DFT results

ωB97M-V//ωB97X-D3(BJ) predicts that the gas-phase dissociation n-C3F7 → C3F6 + F (parent molecule: heptafluoropropyl radical) (remark: not checked against measurements) has a bond dissociation energy at 0 K of 2.51 eV.
PBE0-D3(BJ)//ωB97X-D3(BJ) predicts that the gas-phase dissociation CoCl2(SMe2) → CoCl2 + Me2S (remark: not checked against measurements) has a bond dissociation energy at 0 K of 1.06 eV.
B2GP-PLYP-D3(BJ)//ωB97X-D3(BJ) predicts that gas-phase CF2BrI fragmenting into CF2I and atomic bromine (remark: not checked against measurements) has a bond dissociation energy at 0 K of 2.61 eV.
r2SCAN-D4//ωB97X-D3(BJ) predicts that gas-phase SnH3(NiPr2) fragmenting into SnH2(NiPr2) and atomic hydrogen (remark: not checked against measurements) has a bond dissociation energy at 0 K of 2.79 eV.
PBE0-D3(BJ)//ωB97X-D3(BJ) predicts that gas-phase HC3N fragmenting into CHCC and atomic nitrogen (parent molecule: cyanoacetylene) (remark: not checked against measurements) has a bond dissociation energy at 0 K of 8.35 eV.
ωB97M-V//ωB97X-D3(BJ) gives gas-phase C2F5COF fragmenting into CF3CFCFO and atomic fluorine (parent molecule: pentafluoropropionyl fluoride) (remark: not checked against measurements) a bond dissociation energy at 0 K of 4.59 eV.
ωB97M-V//ωB97X-D3(BJ) gives the gas-phase dissociation Hf(NH2)4 → Hf(NH2)3 + NH2 (remark: not checked against measurements) a bond dissociation energy at 0 K of 4.62 eV.
PBE0-D3(BJ)//ωB97X-D3(BJ) gives bond scission in a free RhH(CO)4 molecule to form RhH(CO)3 and CO (remark: not checked against measurements) a bond dissociation energy at 0 K of 0.86 eV.